DFT results

Q: What does r2SCAN give for a neutral P vacancy (site 6 of 6) in TaWMoP3 (space group Pmm2) (48-atom cell)?
A: The DOS near E_F (about ±0.4 eV) is 0.416 states/eV per atom.

Q: What does HSE06 give for manganese replacing copper (Mn_Cu) in magnesium copper antimonide MgCuSb (space group Pnma, orthorhombic) (site fraction 1/8)?
A: The DOS near E_F (about ±0.4 eV) is 0.139 states/eV per atom, the spin polarization around the Fermi energy is -39.18 %, the net spin magnetisation per cell is 4.433 μB and the maximum spin magnetic moment on a single atom is 4.248 μB.

Task: estimate the LDA result for oxygen replacing nitrogen (O_N) (site 2 of 2) in Ti8Al2C3N3 (space group P-3m1, trigonal) (x_O = 16.7%).
Answer: DOS near E_F (about ±0.4 eV) 0.376 states/eV per atom

Task: estimate the r2SCAN result for the magnesium rhodium silicide MgRh2Si (space group P4/mmm, tetragonal).
Answer: DOS near E_F (about ±0.4 eV) 0.334 states/eV per atom

Q: What does BLYP give for niobium replacing palladium (Nb_Pd) in δ-Pd2Al3 (site fraction 1/18)?
A: The DOS near E_F (about ±0.4 eV) is 0.325 states/eV per atom.

Q: What does HSE06 give for a neutral native carbon interstitial (C_i) in Y8CP3Se3 (space group R-3m, rhombohedral) (30-site supercell)?
A: The DOS near E_F (about ±0.4 eV) is 0.338 states/eV per atom.

Q: What does rev-vdW-DF2 give for lead replacing gallium (Pb_Ga) (3-fold site) in intermetallic Ba5Ga5Sn (space group P-6m2, hexagonal) (site fraction 1/20)?
A: The DOS near E_F (about ±0.4 eV) is 0.415 states/eV per atom.

Task: estimate the HSE12s result for a neutral silicon vacancy (V_Si) in strontium nickel silicide SrNi3Si2 (space group P63/mmc, hexagonal) (36-site supercell).
Answer: DOS near E_F (about ±0.4 eV) 0.368 states/eV per atom

Q: What does HSE06 give for Ti8C2N3 (space group C2/m, monoclinic)?
A: The DOS near E_F (about ±0.4 eV) is 0.392 states/eV per atom.

Task: estimate the r2SCAN result for a neutral palladium-on-silicon antisite defect (Pd_Si) (6-fold site) in palladium gold silicide Pd2AuSi4 (space group R-3m, rhombohedral) (28-site supercell).
Answer: DOS near E_F (about ±0.4 eV) 0.329 states/eV per atom

Task: estimate the HSE12 result for intermetallic MgTiTa (space group P4/nmm, tetragonal).
Answer: DOS near E_F (about ±0.4 eV) 0.581 states/eV per atom

Q: What does OFR2 give for Y4Ni2SiGe3 (space group Cm, monoclinic)?
A: The DOS near E_F (about ±0.4 eV) is 0.633 states/eV per atom.

Task: estimate the r2SCAN result for lithium replacing chromium (Li_Cr) in intermetallic TaCr2 (space group Fd-3m, cubic) (site fraction 1/16).
Answer: DOS near E_F (about ±0.4 eV) 0.740 states/eV per atom

Q: What does HSE06 give for intermetallic Ru2AgCu3 (space group Pm, monoclinic)?
A: The DOS near E_F (about ±0.4 eV) is 0.612 states/eV per atom.

Q: What does rVV10 give for ZrTaSeTe3 (space group P3m1, trigonal)?
A: The DOS near E_F (about ±0.4 eV) is 0.466 states/eV per atom.

Q: What does LDA give for zirconium replacing titanium (Zr_Ti) in calcite-type titanium borate (site fraction 1/8)?
A: The DOS near E_F (about ±0.4 eV) is 0.548 states/eV per atom, the spin polarization around the Fermi energy is 90.09 %, the net spin magnetisation per cell is 8.022 μB and the maximum spin magnetic moment on a single atom is 1.071 μB.